Calculated properties

Q: What does rev-vdW-DF2//r²SCAN+rVV10 give for MeOH adsorbed on fluorinated α-Al2O3(1-102), with 8.2 terminal F and 8.2 bridging F per nm² (coverage 0.82 per nm², intact) (remark: not checked against measurements; the surface is metastable, as it has a lower form; a bond of the surface opens)?
A: The adsorption energy (negative if bound) is -1.99 eV.

Q: What does RPBE on r²SCAN geometries give for a Ca-on-Ta substitution in hexagonal N₆Ta₅ [P6₃/mcm] (the lowest of the inequivalent sites) (remark: not checked against measurements)?
A: The solution energy (against bulk Ca and bulk Ta) is -0.56 eV.

Q: What does r²SCAN+rVV10 give for the reaction InCl3(g) → InCl2* + Cl* (dissociative adsorption; InCl2 goes to the Si rest atom and Cl to the Si adatom) at an adatom and the nearest rest atom (bare Si and bare Si) on clean (111) surface of silicon in its 2×2 adatom reconstruction (1.54 nm² cell) (remark: not checked against measurements)?
A: The reaction energy (from the separated reactants to the product) is -2.73 eV.

Task: estimate the HSE06 result for N in place of O with additional H near the interface of amorphous SiO₂ atop amorphous InGaZnO₄ in model 2 (6.4 Å into the amorphous InGaZnO4 from interface 1) (remark: one site in one model; its depth differs with its charge; not checked against measurements).
Answer: binding energy (positive if bound) relative to interstitial H 5.0 Å into the amorphous InGaZnO4 (Fermi level at the CBM of amorphous InGaZnO4) 0.48 eV